F-decorated O vacancy near the interface of amorphous HfO₂ on amorphous InGa₃Zn₂O₈, a-HfO₂ side of interface 1, d = 1.0 Å; DFT-r2SCAN (remark: one site in one model; includes a wider rearrangement of the stack; a lower structure may be missing; not checked against measurements); binding energy (positive if bound) relative to interstitial F 4.0 Å into the amorphous HfO₂, Fermi level at the VBM of amorphous InGa₃Zn₂O₈: 0.12 eV; energy to release F to an interstitial site 4.0 Å into amorphous HfO₂, Fermi level at mid-gap of amorphous InGa₃Zn₂O₈: 1.19 eV; binding energy versus interstitial F 4.0 Å into amorphous HfO₂, positive if bound, n-type limit with EF at the a-InGa₃Zn₂O₈ CBM: 1.19 eV